Calculated properties

| Formula | Symmetry | Method | Result |
|---|---|---|---|
| Ga1 Rh2 V1 | Fm-3m | DFT-PBE | formation energy -0.5 eV per atom |
| Al3CrO6 | P-1 | r²SCAN+U | density 4.31 g/cm³; energy above competing phases 13 meV/atom |
| Ca2 Cd2 P2 Te1 | R-3m | hybrid DFT (HSE06) | calculated least direct gap 1.81 eV; calculated band gap with spin-orbit coupling 1.64 eV |
| NaY2NbO6 | R3 | r²SCANh | calculated band gap 5.5 eV |